formula	case	method	remark	smallest-magnitude principal value of the ¹⁷⁷Hf hyperfine tensor [MHz]	hafnium-177 hyperfine interaction tensor eigenvalue with the middle absolute value [MHz]	largest-magnitude principal value of the ¹⁷⁷Hf hyperfine tensor [MHz]
ferroelectric orthorhombic HfO$_{2}$	Sc–F defect pair ($\mathrm{Sc_{Hf}}$–$\mathrm{F_{O}}$), charge -1, spin 1/2, on the O site with 3 Hf at a mean 2.10 Å, about C1 symmetry, nucleus: Hf with 7 O at 2.05 to 2.23 Å, 3.41 Å from the atom with the most spin	HSE06	hardly checked against measurements for such a metal; this charge is never the stable one; the electron may be partly the host's own; the orbital term is left out, and may be large; the isotropic part lacks core polarization	30.8	33.1	33.9